Simulation summary

compound & space group & method & remark & heat of formation [eV/atom] \\
\hline
ZrMo3S4Se2Te2 & P1 & MS0 & doubtful: it includes the strain energy of another functional's geometry & -0.7 \\